crystal & symmetry & functional & remark & energy of mixing from Ta8Al and Ta8Ga in the I4/mmm structure [meV/atom] \\
\hline
GaAlTa16 & C2/m & DFT-r2SCAN & doubtful: it includes the strain energy of another functional's geometry & 1.005 \\